{"formula": "ZrSi2", "sg": "Cmcm, no. 63", "case": "Si-site Zn, most stable of the symmetry-inequivalent sites, chemical-potential limits from the pure elements or the onset of spontaneous vacancies, other compounds neglected", "xc": "optB86b-vdW on r²SCAN geometries", "remark": "not checked against measurements", "solution energy (Zr-rich, Zn from bulk Zn) [eV]": -0.85, "solution energy (Si-rich, Zn from bulk Zn) [eV]": 0.16}
{"formula": "NbSi2", "sg": "P6_222, no. 180", "case": "Si-site Li, Δμi ≤ 0 and vacancy E_f ≥ 0 as the only bounds on the rich limits, no limits from other compounds", "xc": "RPBE on r²SCAN geometries", "remark": "not checked against measurements", "solution energy (Nb-rich, Li from bulk Li) [eV]": 0.32, "solution energy (Si-rich, Li from bulk Li) [eV]": 1.11}
{"formula": "NiSi2", "sg": "Fm-3m", "case": "O trapped at a vacancy of Si, O next to 1 Si and 2 Ni, including the vacancy's formation, O taken from H2O with release of H2, removed Si referred to the pure element", "xc": "RPBE on rescaled r²SCAN geometries", "remark": "not checked against measurements", "solution energy (without zero-point energy) [eV]": 1.95, "solution energy (with zero-point energy from r2SCAN) [eV]": 1.73}
{"formula": "NbN", "sg": "P-6m2, no. 187", "case": "Fe interstitial", "xc": "RPBE on r²SCAN geometries", "remark": "not checked against measurements", "solution energy (against bulk Fe) [eV]": 6.23}
{"formula": "V2N", "sg": "P-31m, no. 162", "case": "N-site Mn, most stable of the symmetry-inequivalent sites, chemical-potential limits from the pure elements or the onset of spontaneous vacancies, other compounds neglected", "xc": "RPBE on r²SCAN geometries", "remark": "not checked against measurements", "solution energy (V-rich, Mn from bulk Mn) [eV]": 2.53, "solution energy (N-rich, Mn from bulk Mn) [eV]": 5.08}
{"formula": "one extra Ge atom in porous carbon-doped silicon oxide (SiCOH) with two methyl groups for each three Si", "case": "defect charge 0, energetically preferred site of each cell, arithmetic mean over cells", "xc": "PBEsol on r²SCAN geometries", "remark": "not checked against measurements; the glass is a bond-switching model", "solution energy (against bulk Ge) [eV]": 1.76, "solution energy (against a free Ge atom) [eV]": -2.39}
{"formula": "ZrC", "sg": "Fm-3m, no. 225", "case": "B interstitial, B incorporated from B2H6 with loss of H2, at its preferred site coordinated to 3 C and 1 Zr", "xc": "RPBE on rescaled r²SCAN geometries", "remark": "not checked against measurements", "solution energy (without zero-point energy) [eV]": 2.53, "solution energy (with zero-point energy from r2SCAN) [eV]": 2.23}
{"formula": "additional silver atom in the amorphous LaAlO3 matrix", "case": "defect charge 0, energetically preferred site of each cell, arithmetic mean over cells", "xc": "HSE06 on r²SCAN geometries", "remark": "not checked against measurements; a learned potential made the glass", "solution energy (against a free Ag atom) [eV]": 0.33}
{"formula": "ZrB2", "sg": "P6/mmm, no. 191", "case": "Zr-site Nb", "xc": "PBEsol on r²SCAN geometries", "remark": "not checked against measurements; may not be converged with the cell's size", "solution energy (against bulk Nb and bulk Zr) [eV]": 0.84}
{"formula": "IrSi", "sg": "Pnma, no. 62", "case": "Sb interstitial", "xc": "DFT-r2SCAN", "remark": "not checked against measurements; it pushes an atom of Si off its site", "solution energy (against bulk Sb) [eV]": 2.90}
{"formula": "RuSi", "sg": "Pm-3m, no. 221", "case": "Si-site Ta", "xc": "optB86b-vdW on r²SCAN geometries", "remark": "not checked against measurements; may not be converged with the cell's size", "solution energy (against bulk Ta and bulk Si) [eV]": 0.86}
{"formula": "amorphous HfAl2O5 network", "case": "one Ar atom, deepest energy well in a single cell, centered 2.11 Å from the closest atom of the undisturbed matrix, with a closest contact of 2.59 Å between Ar and O", "xc": "rev-vdW-DF2 on r²SCAN+rVV10 geometries", "remark": "not checked against measurements; a learned potential made the glass; bonds of the glass change", "solution energy (from the free gas, negative if bound) [eV]": 2.04}
{"formula": "Ni3Si", "sg": "Pm-3m, no. 221", "case": "Si-site Rh, Δμi ≤ 0 and vacancy E_f ≥ 0 as the only bounds on the rich limits, no limits from other compounds", "xc": "optB86b-vdW on r²SCAN geometries", "remark": "not checked against measurements", "solution energy (Ni-rich, Rh from bulk Rh) [eV]": 1.12, "solution energy (Si-rich, Rh from bulk Rh) [eV]": 2.92}
{"formula": "WC", "sg": "P-6m2, no. 187", "case": "W-site vanadium", "xc": "RPBE on r²SCAN geometries", "remark": "not checked against measurements", "solution energy (against bulk V and bulk W) [eV]": 0.10}
{"formula": "an extra Sn atom in amorphous NbN", "case": "relaxed from the largest voids, mean over sites", "xc": "DFT-r2SCAN", "remark": "not checked against measurements; a learned potential made the glass; an estimate, as the glass settled further at some sites; the glass settled further at some sites", "solution energy (against bulk Sn) [eV]": 2.04}
{"formula": "additional rhodium atom in the amorphous Si2N2O matrix", "case": "defect charge 0, energetically preferred site of each cell, arithmetic mean over cells", "xc": "r²SCAN+rVV10 on r²SCAN geometries", "remark": "not checked against measurements; a learned potential made the glass; the guest binds to a flaw of the glass in some cells", "solution energy (against bulk Rh) [eV]": 1.85, "solution energy (against a free Rh atom) [eV]": -3.94}
{"formula": "Ti3SiC2", "sg": "P63/mmc", "case": "Ag on Ti's site, the lowest of the inequivalent sites", "xc": "optB86b-vdW on r²SCAN geometries", "remark": "not checked against measurements", "solution energy (against bulk Ag and bulk Ti) [eV]": 4.53}
{"formula": "an extra Co atom in amorphous sp²-bonded BN", "case": "charge -1, Fermi level at mid-gap, mean over cells' lowest sites", "xc": "DFT-r2SCAN", "remark": "not checked against measurements; the glass is a bond-switching model; the guest binds to a flaw of the glass in some cells; the glass settled further in some cells", "solution energy (against bulk Co) [eV]": 0.83, "solution energy (against a free Co atom) [eV]": -3.79}
{"formula": "amorphous CaMgSi2O6 network", "case": "one triplet O2 molecule, lowest-energy interstitial site of one cell, centre 2.24 Å from the nearest pristine host atom, shortest nonbonded contact O···O 2.48 Å", "xc": "PBE0-D3(BJ) on r²SCAN+rVV10 geometries", "remark": "not checked against measurements; a learned potential made the glass; the search can miss sites where the gas takes an electron or reacts", "solution energy (from the free gas, negative if bound) [eV]": 0.50}
{"formula": "TiSi2", "sg": "Fddd, no. 70", "case": "Sb interstitial", "xc": "optB86b-vdW on r²SCAN geometries", "remark": "not checked against measurements; it pushes an atom of Si off its site", "solution energy (against bulk Sb) [eV]": 3.20}
{"formula": "CoSi2", "sg": "Fm-3m, no. 225", "case": "Co-site Bi, Δμi ≤ 0 and vacancy E_f ≥ 0 as the only bounds on the rich limits, no limits from other compounds", "xc": "DFT-r2SCAN", "remark": "not checked against measurements", "solution energy (Co-rich, Bi from bulk Bi) [eV]": 5.23, "solution energy (Si-rich, Bi from bulk Bi) [eV]": 4.00}
{"formula": "amorphous ZrSiO4", "case": "one H2 molecule, at one cell's lowest site, centred 2.55 Å from the nearest atom of the undisturbed glass, closest contact H to O 2.43 Å", "xc": "r²SCAN+rVV10", "remark": "not checked against measurements; a learned potential made the glass", "solution energy (from the free gas, negative if bound) [eV]": -0.09, "zero-point correction to the solution energy [eV]": 0.10}
{"formula": "Ti2CN", "sg": "I4_1/amd, no. 141", "case": "N-site Ge, ordered alloy", "xc": "RPBE on r²SCAN geometries", "remark": "not checked against measurements", "solution energy (against bulk Ge and N2) [eV]": 5.70}
{"formula": "additional titanium atom in the amorphous Mo2C matrix", "case": "optimized from starting points in the largest free-volume pockets, avg. over sites", "xc": "DFT-r2SCAN", "remark": "not checked against measurements; a learned potential made the glass", "solution energy (against bulk Ti) [eV]": -0.10}